When Cs3RbSc4S8 (space group R3m) is calculated with MACE-MPA-0 (machine-learned potential), the elastic stiffness coefficient c44 is 21.35 GPa, the highest Γ-point phonon frequency of the simulation cell is 318.5 cm⁻¹, the formation energy referenced to the R3m phases of CsScS2 and RbScS2 is 3.333 meV atom⁻¹, the polycrystalline Poisson's ratio ν (Hill average) is 0.266, the polycrystalline P-wave velocity is 4.681 km s⁻¹ and the transverse sound velocity v_t of the polycrystalline aggregate is 2.643 km s⁻¹.